DFT results

Compound, Symmetry, Case, Theory, Volume per atom [A^3/atom]
Cu2GeS3, "Imm2, #44", uniaxial strain ∥ [001]: +2.4%, r2SCAN+rVV10, 18.2